At the PET-MAD-S 1.6 (machine-learned potential) level, Ti₄Al₃ (#176) shows a ΔH_f of -0.3 eV/atom.

At the PBEsol level, a SrCuCo₂F₈(010) slab (#65) (film 3.6 angstroms in thickness) shows a largest local spin magnetic moment μ_spin of 2.777 μ_B.

At the OFR2 level, Zr₄AlN₂ (#63) (remark: doubtful: it includes the strain energy of another functional's geometry) shows a ΔH_f of -1.3 eV/atom.

According to rSCAN, As substituting for Si in Y3Ag3Si2Ge (P31m) (1 in 6) has a DOS within ~0.4 eV of E_F of 0.197 states/eV per atom.

At the vdW-DF-C09 level, RbLiCdSe2 (I-4m2) shows a volume per atom of 26 A^3/atom.

At the r2SCAN level, a neutral Sc vacancy (site 3 of 3) in YSc3Al4N8 (Cm) (64-atom cell, from the pure elements) shows an E_form of 9.0 eV.

According to PBEsol, Rb₂CdSbH (#11) has a compression modulus of 15 GPa.

According to r2SCAN, As substituting for Te (next to 1 Cd and 3 Zn) in MgCdZn2Te4 (R3m) (1 in 16) has a calculated largest energy gap near the Fermi level of 1.473 eV and a calculated ε(lowest unoccupied) − ε(highest occupied) of 0.000 eV.